First-principles data

Q: What does PBEsol give for PtRuW<sub>2</sub> [I4/mmm] (remark: without LO-TO splitting)?
A: The top zone-centre optical mode is 233 cm-1.

Q: What does PET-OMat-S (machine-learned potential) give for Bi<sub>2</sub>PdRuHf<sub>2</sub> [I-42d] (remark: without LO-TO splitting)?
A: The top zone-centre optical mode is 192 cm-1.